Computed values

At the r2SCAN+rVV10 level, MoCl5 adsorbed on a full inhibitor layer of aniline (bound by aniline + OH* → C6H6N* + H2O; 2.7 per nm²) on amorphous MoO₃ surface bearing 4.1 OH groups per square nanometer, a model of the native oxide on Mo metal (1.46 nm² cell) (remark: not checked against measurements; one patch of a glass that a learned potential made) shows an adsorption energy of the intact molecule, negative when bound of -1.17 eV. At the optB88-vdW//r2SCAN+rVV10 level, AlCl3 adsorbed on a full inhibitor layer of butanethiol (bound by BuSH → C4H9* + S* + ½ H2; 2.7 per nm²), less one molecule per cell, on W(110) (clean surface) (1.48 nm² cell) (remark: not checked against measurements) shows an adsorption energy of the intact molecule, negative when bound of -2.36 eV. At the rev-vdW-DF2//r2SCAN+rVV10 level, HfCl4 adsorbed on a full inhibitor layer of trichloro(propyl)silane (bound by Si(nPr)Cl3 → SiC3H7Cl* + 2 Cl*; 1.3 per nm²), less one molecule per cell, on Ru(0001) (clean surface) (1.57 nm² cell) (remark: not checked against measurements) shows an adsorption energy of the intact molecule, negative when bound of -2.50 eV. According to rev-vdW-DF2//r2SCAN+rVV10, tetrakis(dimethylamido)hafnium adsorbed on a full inhibitor layer of acetic acid (bound by AcOH → C2H3O2* + H*; 3.2 per nm²) on bare C54-TiSi₂(001) slab (1.57 nm² cell) (remark: not checked against measurements; the slab has a lower form) has an adsorption energy of the intact molecule, negative when bound of -0.90 eV.